| crystal | space group | case | observed | method | result |
|---|---|---|---|---|---|
| Sn2Ge2SSe7 | P1 | chlorine on the selenium site (site 6 of 7), substitution level 1/14 | - | HSE06+D3(BJ) | computed widest gap near the Fermi level 0.454 eV; computed gap between filled and empty levels 0.000 eV |
| keatite (SiO2) | - | selenium on the silicon site (site 1 of 2), substitution level 1/12 | undoped SiO2 (amorphous): band gap 9.3 eV (photoconductivity) | HLE17 | computed widest gap near the Fermi level 4.624 eV; computed gap between filled and empty levels 4.624 eV |
| ordered Hg0.25Zn0.75S | Pm | chlorine on the sulfur site (site 5 of 8), substitution level 1/16 | - | r²SCAN+rVV10 | computed widest gap near the Fermi level 1.262 eV; computed gap between filled and empty levels 0.000 eV |
| GaAl5N5P | R3 | oxygen on the nitrogen site (site 2 of 3), substitution level 1/10 | - | HSE06 | computed widest gap near the Fermi level 1.323 eV; computed gap between filled and empty levels 1.227 eV; net spin moment of the cell 1 μB; largest spin moment on one atom 0.283 μB |